Computed values

We ran r²SCAN on an In atom (bonded to 6 O; 3.70 Å from the defect) at an O vacancy with one H 4.4 Å away (charge +1; as H on metal; the missing O was bonded to 1 In and 2 Ga; the metals nearest to the vacant site are Ga at 2.1 Å, Ga at 2.5 Å, In at 2.7 Å, In at 3.1 Å and Ga at 3.2 Å) in amorphous indium-gallium oxide (2:1 In:Ga) (remark: such values missed their lab check, which had only other elements; a learned potential made the glass) and found that its quadrupole coupling C_Q of ¹¹⁵In is -124 MHz and its field-gradient asymmetry η is 0.81.
We ran r²SCAN on an In atom (bonded to 5 O at 2.10 to 2.26 Å) in amorphous phase of In-Ga-Zn-O with 3:1:1 cation stoichiometry (defect-free quenched configuration #6) (remark: such values missed their lab check, which had only other elements; a learned potential made the glass) and found that its quadrupole coupling C_Q of ¹¹⁵In is 303 MHz and its field-gradient asymmetry η is 0.34.
When an In atom (bonded to 5 O; 3.44 Å from the defect) at an O vacancy with one H 3.7 Å away (charge -1; as H on metal; the missing O was bonded to 4 In; the metals nearest to the vacant site are Ga at 1.7 Å, In at 1.7 Å, In at 1.8 Å, In at 3.2 Å and Zn at 3.6 Å) in amorphous In-Ga-Zn oxide (In:Ga:Zn = 4:1:1) is calculated with HSE06 on r2SCAN geometries (remark: such values missed their lab check, which had only other elements; a learned potential made the glass; it may ionize in a larger cell; metals trap two of the electrons, and in HSE06 such forms are almost never as stable as charge +1), the quadrupole coupling C_Q of ¹¹⁵In is 176 MHz.
We ran HSE06 on r2SCAN geometries on an In atom (neighbours O at 2.04, 2.09, 2.15 and 2.38 Å; H at 1.80 Å; nearest metal In at 3.29 Å; 1.68 Å from the defect) at an O vacancy holding one H (charge +1; as H on metal; the missing O was bonded to 3 In; nearest metals In at 1.7 Å, In at 2.0 Å, In at 3.3 Å, Zn at 3.5 Å and In at 3.6 Å) in amorphous indium-zinc oxide (2:1 In:Zn) (remark: such values missed their lab check, which had only other elements; a learned potential made the glass; includes a lasting rearrangement of the glass) and found that its quadrupole coupling C_Q of ¹¹⁵In is -187 MHz and its field-gradient asymmetry η is 0.20.
When an In atom (bonded to 6 O at 2.08 to 2.54 Å) in amorphous phase of In-Ga-Zn-O with 2:3:1 cation stoichiometry (defect-free quenched configuration #7) is calculated with r²SCAN (remark: such values missed their lab check, which had only other elements; a learned potential made the glass), the quadrupole coupling C_Q of ¹¹⁵In is 290 MHz and the field-gradient asymmetry η is 0.49.
When an In atom (bonded to 6 O and 1 H; to 6 O without the defect; 2.37 Å from the defect) at interstitial H (charge -1; as H on metal; nearest metals Ga at 1.6 Å, In at 2.4 Å, In at 3.1 Å, In at 3.3 Å and Ga at 3.6 Å) in amorphous In-Ga oxide (In:Ga = 3:1) is calculated with LAK on r2SCAN geometries (remark: such values missed their lab check, which had only other elements; a learned potential made the glass; usually not the lowest form at this charge; includes a lasting rearrangement of the glass), the quadrupole coupling C_Q of ¹¹⁵In is -282 MHz.
When an In atom (bonded to 6 O and 1 H; to 6 O without the defect; 2.43 Å from the defect) at an O vacancy holding two H (charge 0; as two H on metals; the missing O was bonded to 2 In and 1 Ga; nearest metals Ga at 2.0 Å, In at 2.0 Å, In at 2.2 Å, Ga at 3.2 Å and Ga at 3.4 Å) in amorphous In-Ga-Zn oxide (In:Ga:Zn = 3:2:1) is calculated with HSE06 on r2SCAN geometries (remark: such values missed their lab check, which had only other elements; a learned potential made the glass), the quadrupole coupling C_Q of ¹¹⁵In is -289 MHz.
When an In atom (bonded to 5 O; 3.42 Å from the defect) at interstitial H (charge -1; as a hydroxyl; nearest metals Zn at 2.3 Å, Zn at 2.5 Å, In at 2.8 Å, Zn at 3.3 Å and In at 3.3 Å) in amorphous indium-zinc oxide (1:1 In:Zn) is calculated with r²SCAN (remark: such values missed their lab check, which had only other elements; a learned potential made the glass; it may ionize in a larger cell; metals trap two of the electrons, and in HSE06 such forms are almost never as stable as charge +1), the quadrupole coupling C_Q of ¹¹⁵In is 277 MHz and the field-gradient asymmetry η is 0.16.
We ran HSE06 on r2SCAN geometries on an In atom (bonded to 6 O; 3.15 Å from the defect) at an O vacancy holding two H (charge +2; as one H on metal and a hydroxyl; the missing O was bonded to 3 In; nearest metals In at 1.9 Å, In at 2.2 Å, In at 2.7 Å, In at 3.1 Å and In at 3.3 Å) in amorphous In-Zn oxide (In:Zn = 5:1) (remark: such values missed their lab check, which had only other elements; a learned potential made the glass) and found that its quadrupole coupling C_Q of ¹¹⁵In is 96 MHz.
When an In atom (neighbours O at 2.05, 2.07, 2.09, 2.18 and 2.42 Å; nearest metal In at 3.17 Å; 3.77 Å from the defect) at interstitial H (charge +1; as a hydroxyl; nearest metals In at 2.8 Å, Zn at 2.8 Å, In at 2.9 Å, Ga at 3.4 Å and In at 3.7 Å) in amorphous phase of In-Ga-Zn-O with 10:1:1 cation stoichiometry is calculated with HSE06 on r2SCAN geometries (remark: such values missed their lab check, which had only other elements; a learned potential made the glass; includes a lasting rearrangement of the glass), the quadrupole coupling C_Q of ¹¹⁵In is -163 MHz and the field-gradient asymmetry η is 0.86.
When an In atom (bonded to 5 O and 1 H; to 6 O without the defect; 1.94 Å from the defect) at an O vacancy holding one H (charge +1; as H on metal; the missing O was bonded to 2 In and 2 Zn; nearest metals Zn at 1.9 Å, In at 2.0 Å, Zn at 2.3 Å, In at 2.4 Å and Ga at 3.4 Å) in InGaZnO₄ (amorphous, quench rate = 3 K/ps) is calculated with r²SCAN (remark: such values missed their lab check, which had only other elements; a learned potential made the glass), the quadrupole coupling C_Q of ¹¹⁵In is 185 MHz and the field-gradient asymmetry η is 0.19.
We ran HSE06 on r2SCAN geometries on an In atom (bonded to 5 O; 3.94 Å from the defect) at an O vacancy holding two H (charge +2; as one H on metal and a hydroxyl; the missing O was bonded to 4 Zn; nearest metals Zn at 1.9 Å, Zn at 1.9 Å, Zn at 2.0 Å, Zn at 2.0 Å and Ga at 3.6 Å) in amorphous phase of In-Ga-Zn-O with 5:1:6 cation stoichiometry (remark: such values missed their lab check, which had only other elements; a learned potential made the glass) and found that its quadrupole coupling C_Q of ¹¹⁵In is -222 MHz.
We ran LAK on r2SCAN geometries on an In atom (bonded to 5 O; 3.53 Å from the defect) at an O vacancy holding one H (charge +1; as H on metal; the missing O was bonded to 1 Ga and 3 Zn; nearest metals Ga at 1.7 Å, Zn at 2.0 Å, Zn at 2.1 Å, Zn at 2.6 Å and Zn at 3.4 Å) in amorphous phase of In-Ga-Zn-O with 1:3:6 cation stoichiometry (remark: such values missed their lab check, which had only other elements; a learned potential made the glass; the sign means little, as η is near 1) and found that its quadrupole coupling C_Q of ¹¹⁵In is 138 MHz.
When an In atom (bonded to 5 O at 2.03 to 2.21 Å) in amorphous phase of In-Ga-Zn-O with 2:1:2 cation stoichiometry (defect-free quenched configuration #5) is calculated with HSE06 on r2SCAN geometries (remark: such values missed their lab check, which had only other elements; a learned potential made the glass), the quadrupole coupling C_Q of ¹¹⁵In is 236 MHz.
We ran r²SCAN on an In atom (bonded to 5 O at 2.07 to 2.30 Å) in amorphous indium-gallium oxide (1:5 In:Ga) (defect-free quenched configuration #3) (remark: such values missed their lab check, which had only other elements; a learned potential made the glass) and found that its quadrupole coupling C_Q of ¹¹⁵In is 88 MHz and its field-gradient asymmetry η is 0.58.
We ran r²SCAN on an In atom (bonded to 6 O; 2.45 Å from the defect) at an O vacancy holding two H (charge +2; as one H on metal and a hydroxyl; the missing O was bonded to 2 In and 1 Ga; nearest metals Ga at 1.9 Å, In at 2.7 Å, Ga at 3.0 Å, Ga at 3.2 Å and In at 3.4 Å) in amorphous indium-gallium oxide (1:2 In:Ga) (remark: such values missed their lab check, which had only other elements; a learned potential made the glass) and found that its quadrupole coupling C_Q of ¹¹⁵In is -132 MHz and its field-gradient asymmetry η is 0.69.